DFT results

cerium dysprosium sulfide (CeDyS₃) (Pnma, No. 62) | HSE06 (remark: 4f levels left out) | computed least direct gap 1.51 eV